Crystal, System, Method, Total magnetic moment per atom [μB/atom]
Fe, "(110)-oriented slab, ~14 Å thick, outermost Fe replaced by Ru", PBE, 1.64